Ni3ZnSi2 (P6/mmm) by rSCAN -> density of states within about 0.2 eV of the Fermi energy 0.426 states/eV per atom
Sb2S3 (P21/c), +1.6% biaxial strain in the (010) plane by HSE06+D3(BJ) -> theoretical band-gap energy 2.38 eV; vs experiment: unstrained Sb2S3 (antimonite, Pnma): band gap 1.7 eV
GeSi₂ (P3m1, trigonal), -2.4% uniaxial strain along [0001] by hybrid DFT (HSE06) -> theoretical minimum direct band gap 1.588 eV
Al₂GeS (I4̄2d, tetragonal) by PET-OMAD-S (machine-learned potential) -> minimum optical phonon frequency ω_min at the Γ point (imaginary modes negative) 87.42 1/cm, average lattice thermal conductivity at 300 K 12.33 W/(m K), basal-plane (⊥ c) lattice thermal conductivity at T = 300 K 12.65 W/(m K), phonon thermal conductivity along the c-axis at 300 K 11.71 W/(m K), orientation-averaged phonon thermal conductivity at 300 K for isotopically pure material 12.74 W/(m K)
Ba3Zn2As4 (C2/m), on the lattice of Ba3Zn2P4 by HISS (remark: doubtful) -> theoretical minimum direct band gap 0.338 eV
TiLi₂ (P6/mmm, hexagonal) by MACE-MPA-0 (machine-learned potential) -> K0 29 GPa
SrCa3Zn2 (P4mm) by DFT (PBEsol) -> volume 30.5 Å³/atom
BaSrPdAg (Amm2) by DFT (PBEsol) -> transverse wave speed cT in a polycrystalline solid 1.617 km/s, Debye temperature ΘD from the average sound velocity 173.4 K